Calculated properties

PBE predicts that NbTiO4 (Cmmm, #65) (+1.12% [010]/[001] shear strain) has an average nearest-neighbor distance of 2.005 Å, a minimum first-shell coordination distance d_min of O of 1.990 Å and a distance from O to its farthest first-shell neighbor of 2.046 Å.

PBEsol predicts that wurtzite MgO (P63mc) (+2.4% uniaxial strain along [0001], other dimensions held) has an average nearest-neighbor distance of 1.989 Å, a minimum first-shell coordination distance d_min of Mg of 1.989 Å and a distance from Mg to its farthest first-shell neighbor of 2.005 Å.

rev-vdW-DF2 gives h-boron nitride (-3% [1-100] uniaxial strain, lateral dimensions fixed) an average nearest-neighbor distance of 1.416 Å, a minimum first-shell coordination distance d_min of B of 1.416 Å and a distance from B to its farthest first-shell neighbor of 1.433 Å.

PBEsol gives ZnLi (Pm-3m, #221) (remark: doubtful) an average nearest-neighbor distance of 2.636 Å and an average distance from the Zn site to its 8 nearest neighbors of 2.636 Å.

PBEsol gives NbCu (R-3m) (on the lattice of MoCu) an average nearest-neighbor distance of 2.643 Å and an average distance from the Nb site to its 12 nearest neighbors of 2.685 Å.

PBEsol gives a 2D sheet of Ga3Ag3Se2STe3 an average nearest-neighbor distance of 2.501 Å, a thickness d from the bottommost to the topmost atom of 5.982 Å, a unit cell dimension a of 6.475 Å and an average distance from the Ag site to its 4 nearest neighbors of 2.654 Å.

PBE gives Al2YInN4 (Pmm2, #25) (in the unit cell of InScAl2N4) an average nearest-neighbor distance of 1.956 Å and an average distance from the Y site to its 5 nearest neighbors of 2.231 Å.

PBE predicts that Cr2YKO6 (P4/mmm, #123) (in the unit cell of RbYCr2O6) has an average nearest-neighbor distance of 2.053 Å and an average distance from the K site to its 12 nearest neighbors of 2.823 Å.

PBEsol predicts that RuSc2LaO6 (R3, #146) (+2.25% [0001]/[1-100] shear strain) has an average nearest-neighbor distance of 2.058 Å, a minimum first-shell coordination distance d_min of Ru of 2.017 Å and a distance from Ru to its farthest first-shell neighbor of 2.176 Å.

PBE predicts that YAl3O6 (R3) (on the lattice of YGa3O6) has an average nearest-neighbor distance of 1.961 Å and an average distance from the Al site to its 6 nearest neighbors of 2.029 Å.

PBEsol gives a 2D sheet of germanium selenide (GeSe) (biaxial strain ε∥ = +3%) an average nearest-neighbor distance of 2.497 Å, a thickness d from the bottommost to the topmost atom of 2.571 Å, a minimum first-shell coordination distance d_min of Se of 2.497 Å and a distance from Se to its farthest first-shell neighbor of 2.681 Å.

PBEsol gives MoNb2N3 (P-6m2, #187) (in the unit cell of W2MoN3) an average nearest-neighbor distance of 2.173 Å and an average distance from the Nb site to its 6 nearest neighbors of 2.193 Å.

PBE predicts that Cu2InAlSe4 (P-3m1) (+2.25% uniaxial strain along [11-20], other dimensions held) has an average nearest-neighbor distance of 2.382 Å, a minimum first-shell coordination distance d_min of Al of 2.626 Å and a distance from Al to its farthest first-shell neighbor of 2.667 Å.

r2SCAN predicts that SiMo4Ge7 (Pm) (+4.5% biaxial strain in the (001) plane, other dimensions held) has an average nearest-neighbor distance of 2.649 Å, a minimum first-shell coordination distance d_min of Mo of 2.580 Å and a distance from Mo to its farthest first-shell neighbor of 2.889 Å.

PBEsol gives cadmium metastannate (CdSnO3) (R32, #155) (+3% biaxial strain in (0001), no Poisson relaxation) an average nearest-neighbor distance of 2.147 Å, a minimum first-shell coordination distance d_min of Cd of 2.244 Å and a distance from Cd to its farthest first-shell neighbor of 2.541 Å.

PBE gives Ti3Zr2N5 (C2/m, #12) (+2.4% [001] uniaxial strain, lateral dimensions fixed) an average nearest-neighbor distance of 2.139 Å, a minimum first-shell coordination distance d_min of Zr of 2.209 Å and a distance from Zr to its farthest first-shell neighbor of 2.334 Å.